Simulation summary

formula	symmetry	case	theory	remark	result
solid HfF₄	C2/c	etch reaction HfF4(s) + 4 Hhfac(g) → Hf(hfac)4(g) + 4 HF(g)	HSE06-D3(BJ)//r²SCAN+rVV10	only r2SCAN+rVV10 has a lab check's verdict	overall ΔE per removed atom 1.85 eV
am-InGaZnO₄	-	14 O atoms (those within 4 Å of the defect) at an O vacancy holding two H (charge 0; as two H on metals; the missing O was bonded to 2 In and 1 Ga; nearest metals In at 2.0 Å, Ga at 2.0 Å, In at 2.9 Å, Ga at 3.6 Å and Ga at 3.9 Å)	DFT-r2SCAN	not checked against measurements; a learned potential made the glass; includes a lasting rearrangement of the glass	initial-state ⟨E_B(defect) − E_B(no defect)⟩ for the O 1s level of the same atoms 0.08 eV
H at the coincidence interface of Cu(111) with β-Si3N4(0001)	-	one solute atom per 0.50 nm², matched at 9:1 surface cells, rotated by 0°, Si3N4 strained by -0.3% and -0.3%	RPBE	the same calculation in r2SCAN missed its lab check; an idealized interface, with no sites tried inside the Si3N4; the fracture surfaces are metastable; the conductor would break within itself first	Rice-Wang ΔW_sep per solute, solute retained on the cleaved Cu surface (< 0 embrittling) -0.28 eV
the reaction cyclo[CH2CH2CH2CH2CH]* → cyclo[CH2CH2CH2CHCH]* + H* on Ru(0001)	-	-	rev-vdW-DF2	this method missed its lab check	reaction barrier measured from the adsorbed reactant 0.09 eV